Simulation summary

When Cs2NaI3 in P-3m1 is calculated with LAK, the volume is 49.4 Å³/atom.